Formula  Symmetry  Method  Number of electrons in occupied 4d states per Y atom  Occupied Y 4d band centre relative to EF [eV]  Number of electrons in occupied 3d states per Ni atom  Occupied Ni 3d band centre relative to EF [eV]  Number of electrons in occupied 3p states per Al atom  Occupied Al 3p band centre relative to EF [eV]
Al₂NiY₃  Pnma  r²SCAN  2.0  -1.62  8.8  -1.96  2.5  -1.68